DFT results

At the HSE06 level, Ni(Ti) in rutile O2Ti [P42/mnm] (charge -2, spin 1, about D2h symmetry, nucleus: Ti with 6 O at 1.87 to 2.01 Å, 2.9 Å from the atom with the most spin, mean of 2 alike) (remark: hardly checked against measurements for such a metal) shows a ⁴⁷Ti principal hyperfine coupling constant (smallest in magnitude) of -0.05 MHz, a principal titanium-47 hyperfine parameter of intermediate magnitude of 0.36 MHz, a principal titanium-47 hyperfine parameter of greatest magnitude of 0.53 MHz and a core-polarization contribution to the ⁴⁷Ti isotropic hyperfine coupling of -0.01 MHz.

At the HSE06 level, Ti(Hf) in ferroelectric orthorhombic HfO2 (charge -1, spin 1/2, about C1 symmetry, nucleus: Ti with 7 O at 2.03 to 2.39 Å, part of the defect and with the most spin) (remark: transition-metal guests' couplings missed their lab check; much of the isotropic part may be the PAW potential's error; the electron may be partly the host's own; the orbital term is left out, and may be large) shows a ⁴⁷Ti principal hyperfine coupling constant (smallest in magnitude) of 20.4 MHz, a principal titanium-47 hyperfine parameter of intermediate magnitude of 32.7 MHz, a principal titanium-47 hyperfine parameter of greatest magnitude of 80.1 MHz and a core-polarization contribution to the ⁴⁷Ti isotropic hyperfine coupling of 62.1 MHz.